DFT results

When Hg3 S3 Te1 Zn1 (Pm) (constrained to the Cd3ZnS3Te lattice) is calculated with HISS, the theoretical smallest direct gap is 0.975 eV.

We ran HLE17 on Ba1 Ca2 Si2 Sr1 (Pmn2_1) and found that its hole mass (harmonic mean over directions) is 0.570 m_e.

We ran LDA (VWN) on Pt1 V1 (P4/mmm) ((001)-plane biaxial strain: -2%) and found that its density of states within about 0.2 eV of the Fermi level is 0.689 states/eV per atom and its mean Fermi velocity is 4.817 10⁵ m/s.

We ran DSH on Cd1 Mg1 Se4 Zn2 (R3m) and found that its theoretical band gap is 2.7 eV.

We ran MACE-MPA-0 (machine-learned potential) on As1 K3 O9 Ta2 (P-3m1) and found that its volume is 12 Å³/atom.

When C1 Cl1 O2 Si1 (C2/m) is calculated with DFT-PBEsol, the elastic Debye temperature is 110.6 K.

When Hf1 S1 Se7 Sn3 (P3m1) ((0001)-plane biaxial strain: -1.2%) is calculated with rVV10, the volume is 26 Å³/atom.

We ran hybrid DFT (HSE06) on Hf2 Se8 Sn1 Zr1 (P3m1) (remark: doubtful: it includes the strain energy of another functional's geometry) and found that its formation energy is -1.2 eV/atom.

When La2 Mg1 O6 Ti1 (C2/m) is calculated with r2SCAN+D3(BJ)-ATM, the theoretical band gap is 3.7 eV.

When Cd4 S1 Se2 Te1 (Cmmm) is calculated with DFT (r2SCAN), the formation energy is -0.6 eV/atom.

We ran vdW-DF2 on La3 O1 Zn1 (Pm-3m) and found that its formation energy is -1.4 eV/atom.

When S1 Sc2 Se1 (P6_3/mmc) is calculated with hybrid DFT (HSE06), the formation energy is -2.0 eV/atom.